DFT (r2SCAN) run on Ti substituting Si at the Σ3 (112)[1-10] symmetric tilt GB in Fm3̄m fluorite CoSi2, A = 1.04 nm² per solute (remark: not checked against measurements) finished: energy change on moving the solute from a substitutional site in bulk CoSi2 to the most stable segregation site = -0.70 eV